Simulation summary

PBEsol predicts that LiCrS2 [C2/m] has an energy of formation of -1.0 eV per atom.
LDA predicts that ZrNb3O8 [Cmmm] has an energy of formation of -3.0 eV per atom.